Simulation summary

* SnGeSe2 (#26), sheet, 1L: rSCAN theoretical band gap 1.31 eV